- SiHCl3 on Si-terminated tetragonal WSi2(112) with 12.9 preadsorbed O atoms per nm², slab area 1.24 × 10⁻¹⁴ cm² per cell: r2SCAN+rVV10//rev-vdW-DF2 (remark: the same calculation in rev-vdW-DF2 missed its lab check on clean surfaces; the surface itself rearranges; may include a further rebuilding of the surface) adsorption energy (negative if bound) -0.56 eV, change in adsorption energy from the clean surface (positive if weaker) -0.14 eV
- I on tetragonal MoSi2(112), Si-terminated and precovered with 4.0 PF3 fragments/nm², slab area 1.24 × 10⁻¹⁴ cm² per cell: optB88-vdW//rev-vdW-DF2 (remark: the same calculation in rev-vdW-DF2 missed its lab check on clean surfaces; the layer rearranges into a lower form than its reference; an adsorbed state may be short-lived; the layer has a lower arrangement that the search missed; the search may have missed a lower arrangement of the layer) adsorption energy (negative if bound) -2.88 eV
- N2H4 on anatase TiO2(101) after fluorination to 5.2 terminal and 5.2 bridging F per nm², molecular adsorption, coverage 0.86 nm⁻²: HSE06-D3//r2SCAN+rVV10 (remark: not checked against measurements) adsorption energy (negative if bound) -0.86 eV
- CO(ads) on clean Au(111), molecular adsorption, coverage 0.86 nm⁻²: RPBE (remark: the same calculation in r2SCAN+rVV10 missed its lab check; the real surface's reconstruction is left out) adsorption energy (negative if bound) -0.08 eV
- atomic I adsorbed on Al/Rh-terminated RhAl(110) precovered with 8.9 O per nm², 1.01 nm² cell: RPBE//rev-vdW-DF2 (remark: the same calculation in rev-vdW-DF2 missed its lab check on clean surfaces; the surface itself rearranges; may include a further rebuilding of the surface) adsorption energy (negative if bound) -1.69 eV, change in adsorption energy from the clean surface (positive if weaker) 0.85 eV
- CH3 adsorbed on Ru(0001) precovered with 2.9 tmm per nm², 1.02 nm² cell, tmm: trimethylenemethane: RPBE//rev-vdW-DF2 (remark: the same calculation in rev-vdW-DF2 missed its lab check on clean surfaces) adsorption energy (negative if bound) -0.76 eV, change in adsorption energy from the clean surface (positive if weaker) 1.03 eV
- ClF3/In0.5Ga0.5As(110) adsorption system with a bare substrate, molecular adsorption, coverage 0.69 nm⁻²: rev-vdW-DF2//r2SCAN+rVV10 (remark: the same calculation in r2SCAN+rVV10 missed its lab check; partly dissociated, with a bond stretched by over 18%; the alloy is an ordered stand-in; at best metastable, as a reacted form is lower in r2SCAN+rVV10) adsorption energy (negative if bound) -1.58 eV
- SiMe3(NMe2) adsorbed on 4H-SiC(000-1), with one H on each top C atom, coverage 1.02 per nm², intact: RPBE-D3//r2SCAN+rVV10 (remark: not checked against measurements) adsorption energy (negative if bound) -0.59 eV
- atomic I adsorbed on Al/Cu-terminated θ-CuAl2(101): RPBE//rev-vdW-DF2 (remark: the same calculation in rev-vdW-DF2 missed its lab check) adsorption energy (negative if bound) -2.40 eV, formation energy (against HI(g) and H2(g)) -1.37 eV
- SiH3Br(ads) on the mixed Si–Ti termination of C54-TiSi2(131) (unit cell edges a < b < c): r2SCAN+rVV10//rev-vdW-DF2 (remark: the same calculation in rev-vdW-DF2 missed its lab check; some starts fell apart, so it may be short-lived) adsorption energy (negative if bound) -1.71 eV, formation energy (against SiH4(g), HBr(g) and H2(g)) -2.48 eV
- CH3 on Si-terminated NbSi2(10-12) with 3.9 preadsorbed N(CH3)2 per nm², slab area 1.53 × 10⁻¹⁴ cm² per cell: rev-vdW-DF2 (remark: this method missed its lab check on clean surfaces) adsorption energy (negative if bound) -2.19 eV, change in adsorption energy from the clean surface (positive if weaker) 0.36 eV
- AlH3(N(CH3)3) adsorbed on Al-terminated Al3Ta(110) precovered with 17.9 Ta per nm², slab area 1.4 × 10⁻¹⁴ cm² per cell: RPBE//rev-vdW-DF2 (remark: the same calculation in rev-vdW-DF2 missed its lab check on clean surfaces; a bond is so stretched that an adsorbate may be little more than its pieces; an adsorbed state may be short-lived; it may split as it lands) adsorption energy (negative if bound) -3.17 eV, change in adsorption energy from the clean surface (positive if weaker) -2.42 eV
- MoOCl3 on CO/Mo(110) at a precoverage of 10.7 CO/nm², slab area 1.12 × 10⁻¹⁴ cm² per cell: r2SCAN+rVV10//rev-vdW-DF2 (remark: the same calculation in rev-vdW-DF2 missed its lab check on clean surfaces; an adsorbed state may be short-lived; it may split as it lands) adsorption energy (negative if bound) -1.44 eV, change in adsorption energy from the clean surface (positive if weaker) 4.37 eV
- CO2 adsorbed on Al/Ru-terminated RuAl(110): optB88-vdW//rev-vdW-DF2 (remark: the same calculation in rev-vdW-DF2 missed its lab check) adsorption energy (negative if bound) -0.65 eV, formation energy (against H2O(g), CH4(g) and H2(g)) 1.22 eV
- Cl2 adsorbed on a free monolayer of WSe2, coverage 0.66 per nm², intact: HSE06-D3//r2SCAN+rVV10 (remark: not checked against measurements) adsorption energy (negative if bound) -0.34 eV
- SiH2Cl2 adsorbed on Ni/Si-terminated NiSi(111) precovered with 1.9 (EtCp) per nm², slab area 1.54 × 10⁻¹⁴ cm² per cell: rev-vdW-DF2 (remark: this method missed its lab check on clean surfaces; an adsorbed state may be short-lived) adsorption energy (negative if bound) -0.47 eV
- SiH2I2 adsorbed on GaN(0001), with OH on three in four of the top Ga atoms and H2O on the rest, coverage 0.95 per nm², intact: RPBE-D3//r2SCAN+rVV10 (remark: not checked against measurements; the slab has an unscreened polarization field; the surface is metastable, as it has a lower form; at best metastable, as a reacted form is lower in r2SCAN+rVV10; a bond of the surface opens) adsorption energy (negative if bound) -0.39 eV
- Co(acac)3 adsorbed on Si-terminated CoSi2(111) precovered with 2.0 N(CH3)2 per nm², 1.49 nm² cell, acac: acetylacetonate: r2SCAN+rVV10//rev-vdW-DF2 (remark: the same calculation in rev-vdW-DF2 missed its lab check on clean surfaces) adsorption energy (negative if bound) -1.05 eV
- SiI2 adsorbed on Cl-precovered (4.4 nm⁻²) Si-terminated Mo3Si(110), slab area 1.35 × 10⁻¹⁴ cm² per cell: optB88-vdW//rev-vdW-DF2 (remark: the same calculation in rev-vdW-DF2 missed its lab check on clean surfaces) adsorption energy (negative if bound) -2.87 eV
- WCl5(ads) on clean Cu(100), molecular adsorption, coverage 0.99 nm⁻²: r2SCAN+rVV10 (remark: this method missed its lab check) adsorption energy (negative if bound) -3.43 eV
- HF on Al/Ir-terminated IrAl(110) with 11.7 preadsorbed F atoms/nm², slab area 1.02 × 10⁻¹⁴ cm² per cell: r2SCAN+rVV10//rev-vdW-DF2 (remark: the same calculation in rev-vdW-DF2 missed its lab check on clean surfaces; the surface itself rearranges; the layer rearranges into a lower form than its reference; may include a further rebuilding of the surface) adsorption energy (negative if bound) -0.78 eV, change in adsorption energy from the clean surface (positive if weaker) -0.47 eV
- Rh(C2H4)2(acac) adsorbate on Rh(111) in the presence of 6.4 pre-adsorbed CH3 per nm², 1.57 nm² cell, acac: acetylacetonate: r2SCAN+rVV10//rev-vdW-DF2 (remark: the same calculation in rev-vdW-DF2 missed its lab check on clean surfaces; the slab's lower magnetic state isn't used) adsorption energy (negative if bound) -1.04 eV
- CF on a Si(100)-(2×1) slab whose dimers each hold one OH and one H, with all OH on the same side of the row, molecular adsorption, coverage 0.85 nm⁻²: ωB97M-V//r2SCAN+rVV10 (remark: not checked against measurements; the surface is metastable, as it has a lower form; at best metastable, as a reacted form is lower in r2SCAN+rVV10) adsorption energy (negative if bound) 0.08 eV
- trisilylamine adsorbed on bare bixbyite Y2O3(111), molecular adsorption, coverage 0.52 nm⁻²: r2SCAN+rVV10 (remark: not checked against measurements; at best metastable, as a reacted form is lower in r2SCAN+rVV10) adsorption energy (negative if bound) -2.04 eV